formula	case	functional	remark	reaction energy from isolated reactants to isolated products [eV]
near-interface N dangling bond back-bonded to two Ga and one Al for Si3N4 on polar Al0.25Ga0.75N faces	0.8 Å into the Al0.25Ga0.75N from interface 2, the N face, (000-1), of Al0.25Ga0.75N against Si3N4, total charge 0, reaction: N• + H2 → N-H + H	RPBE	one path at one site in one model; not checked against measurements	-0.03
threefold-coordinated Si atom with one dangling bond and three C neighbours, near the interface between SiO2 and 4H-SiC(1-100)	0.2 Å into the 4H-SiC from interface 1, total charge 0, reaction: Si• + HF → Si-F + H	r2SCAN+rVV10	one path at one site in one model; not checked against measurements	-0.65
Ga dangling bond back-bonded to three As atoms near the Al2O3/In0.5Ga0.5As(110) interface	1.2 Å into the In0.5Ga0.5As from interface 1, the upper (110) face of In0.5Ga0.5As against Al2O3, total charge 0, reaction: Ga• + H2 → Ga-H + H	LC-ωPBE	one path at one site in one model; not checked against measurements	1.32
silicon dangling bond back-bonded to three silicon atoms near the interface of SiO2 with Si(001)	0.7 Å into the Si from interface 2, total charge 0, reaction: Si• + H2 → Si-H + H	HISS	one path at one site in one model; an end point may not be fully relaxed; the same calculation in HSE06 missed its lab check	1.04
silicon dangling bond back-bonded to three silicon atoms near the interface of HfSiO4 with Si(001)	0.6 Å into the Si from interface 1, the upper (001) face of Si against HfSiO4, total charge 0, reaction: Si• + H2 → Si-H + H	HSE06	one path at one site in one model; this method missed its lab check	1.11
N dangling bond with three Ga back bonds close to the interface of Al2SiO5 on (0001) GaN	1.1 Å into the GaN from interface 2, the N face, (000-1), of GaN against Al2SiO5, total charge 0, reaction: N• + H2 → N-H + H	r2SCAN	one path at one site in one model; not checked against measurements	-0.13
Ga DB backed by three N atoms near the interface of SiO2 with the polar faces of GaN	0.7 Å into the GaN from interface 1, the Ga face, (0001), of GaN against SiO2, total charge 0, reaction: Ga• + HCl → Ga-Cl + H	HISS	one path at one site in one model; an end point may not be fully relaxed; not checked against measurements	0.75
As dangling bond with three Ga back bonds close to the interface of HfO2 on (110) GaAs	1.2 Å into the GaAs from interface 2, the lower (110) face of GaAs against HfO2, total charge 0, reaction: As• + H2 → As-H + H	RPBE	one path at one site in one model; not checked against measurements	1.89